Formula & Space group & System & Functional & Mean NN distance [Å] & Mean Sn-site bond distance (CN = 4) [Å] \\
\hline
Hf₃SnO₈ & P4̄m2 & at the lattice parameters of Hf₃TiO₈ & PBE & 2.049 & 2.054 \\